First-principles data

r2SCAN meta-GGA run on W2N [I41/amd], isolated [001] wire in vacuum, 0.48 nm in diameter,, wire stoichiometry W8N4, 12 atoms in the 1D unit cell finished: bond deficit of the ideal cut normalised to the bulk bond count (r_cut = 2.53 Å) = 33 %, share of atoms with fewer nearest neighbours than in the bulk (ideal cut) = 100 %
ωB97X-D3(BJ) run on HfH3(CH3O) + SiH4 → HfH4 + SiH3OCH3 (gas-phase ligand exchange) finished: ΔS_rxn at 298 K and 1 bar = 3.2 J/(mol K), ΔZPVE from reactants to products = -1.0 kJ mol⁻¹